Q: What does SevenNet-l3i5 (machine-learned potential) give for monoclinic Sr4AgAuO4F2 in C2/m?
A: The atomic volume is 19.8 Å3/atom.

Q: What does PBEsol give for monoclinic bismuth niobate in P2/c?
A: The ΔE_f is -2.23 eV/atom.